According to DFT (r2SCAN), H interstitial solute at the Sigma 5 (310) symmetric tilt grain boundary with tilt axis [001] in CsCl-type RuAl (most stable interstitial site, one solute atom per 0.84 nm²) (remark: not checked against measurements) has a segregation energy from an interstitial site in bulk RuAl (negative if bound) of -0.46 eV.
According to DFT (r2SCAN), interstitial O at the metastable form of the coincidence interface of RuAl(110) with O-terminated α-quartz SiO2(0001) (most stable interstitial site, one solute atom per 1.26 nm², matched at 10:6 surface cells, rotated by 0°, SiO2 strained by 1.1% and -1%) (remark: not checked against measurements; an idealized interface, with no sites tried inside the SiO2; the partner has distorted; the clean interface may be only metastable; may not be fully relaxed; the host has moments that may be an artifact; the interface was relaxed in a higher electronic state) has a segregation energy from an interstitial site in bulk RuAl (negative if bound) of -2.76 eV.